First-principles data

RbCaH2F (P4/mmm), +1.6% [100] uniaxial strain / r2SCAN+D4 / calculated band gap: 3.56 eV
Ca4SnAs (P4/mmm) / r2SCAN+D3(BJ) / density of states within about 0.2 eV of the Fermi level: 0.409 states/eV per atom
MgAg2SiS4 (I-42m), pressurized to 2 GPa / DFT-r2SCAN / lattice constant a: 5.414 Å / lattice constant c: 11.50 Å / density: 3.906 g/cm³ / mean distance to the nearest neighbour: 2.265 Å / shortest distance from S to its first shell of neighbours: 2.127 Å / longest distance from S to its first shell of neighbours: 2.127 Å
Mg2Zn2S3Te (Amm2), -3.6% uniaxial strain along [010] / DFT-HSE06 / calculated smallest direct gap: 2.039 eV / energy relative to the unstrained cell: 6.846 meV/atom / uniaxial stress, positive in tension: -2.610 GPa